r2SCAN+rVV10 run on amorphous SiO2 with 4.1 OH per nm², reaction [C2H3O2]* + Ru(acac)2(CO)2 → [C2H3O2]Ru(acac)2(CO)* + CO (Ru(acac)2(CO)2 = bis(acetylacetonato)dicarbonylruthenium) at a full inhibitor layer of acetic acid (bound by AcOH + OH* → C2H3O2* + H2O; 3.4 per nm²), 1.45 nm² cell (remark: an unconfirmed saddle; one patch of a glass that a learned potential made; the slab has a lower form) finished: QTAIM charge of the reacting O atom at the transition state = -1.23 e, QTAIM charge of the reacting Ru atom at the transition state = 1.42 e, QTAIM charge of the reacting C atom at the transition state = 1.18 e